Calculated properties

According to MS-PBEl, a Ga-for-Ti substitution in ordered Zr0.5Ti0.5Te2 (P2/m) (site fraction 1/4) (remark: doubtful: it includes the strain energy of another functional's geometry) has a ΔE_sub of 2.40 eV. At the DFT-HSE06 level, a Ti-for-Lu substitution in Lu3Al5O12 garnet (site fraction 1/12) shows a ΔE_sub of 2.37 eV.